Crystal & Symmetry & Case & Functional & Result \\
\hline
W2ReS5Te & Cm & - & r²SCAN+D3(BJ) & E$_{form}$ -0.64 eV per atom \\
La$_{3}$AlO & Pm$\bar{3}$m & strained +2.25% in shear between [110] and [001] & optB88-vdW & mean density of states in a window of roughly ±0.2 eV centred on E$_{F}$ 0.527 states/eV per atom; strain-induced change in total energy 1.371 meV/atom; τ 0.754 GPa \\